PET-MAD (a learned potential) predicts that the S-doped Cu Σ7(123) grain boundary (small-volume substitutional site) has a grain boundary segregation energy per defect of -0.871 eV, a grain boundary energy of 0.34 J/m2 and an excess volume of 0.798 Å.
r²SCAN (CP2K, relaxed) gives Be hopping along Si⁰-Si²⁺-O at a Si(001)/SiO2 interface, model A (entry 30: Si-Si 2.39 Å, Si-O-Si 141°) a final-state energy relative to the initial state of the hop of -1.76 eV and a migration barrier of 0.199 eV.
PET-MAD (a learned potential) predicts that silicon diffusion via Si⁰-Si²⁺-O at the model A SiO2/Si(111) interface (entry 28, Si-Si bond length 2.46 Å, Si-O-Si bond angle 136°) has a formation energy with the atom's chemical potential taken in crystalline Si of 2.28 eV and a final-state energy relative to the initial state of the hop of 0.756 eV.
PET-MAD (a learned potential) gives the Mo Σ3(111) grain boundary with S substituted at the loose site and a vacancy at the tight site (2× supercell) a grain boundary segregation energy per defect of -2.20 eV and an excess volume of 0.517 Å.